Computed values

CdPt2Ca2 (Immm, orthorhombic), (010) single crystal, in-plane transport perpendicular to [100], fully diffuse surface scattering (p = 0) by r2SCAN + a Boltzmann size-effect model (remark: not checked against measurements; its bulk resistivity comes from a calculation that missed its lab check) → square-wire resistivity at 295 K (5 nm wide) 49.2 μΩ cm, square-wire resistivity at 295 K (10 nm wide) 31.2 μΩ cm, square-wire resistivity at 295 K (20 nm wide) 22.0 μΩ cm